{"formula": "clean Cu(100) single-crystal surface", "case": "ordered monolayer of the alkyne C10H18 (R-C≡CH → RCC* + ½ H2, R = octyl)", "xc": "optB88-vdW on rev-vdW-DF2 geometries", "remark": "not checked against measurements; a small difference, which magnifies errors", "grafting energy per additional molecule between grafting densities of 3.94 and 4.51 nm⁻² (negative = favourable) [eV]": -1.5, "grafting energy per additional molecule between grafting densities of 4.51 and 5.26 nm⁻² (negative = favourable) [eV]": -1.8}